{"compound": "(010)-oriented orthorhombic Pd3Ag4 surface", "space_group": "No. 71", "system": "4.0 Å slab", "method": "PET-MAD-S 1.6 (machine-learned potential)", "surface formation energy [J/m2]": 1.3}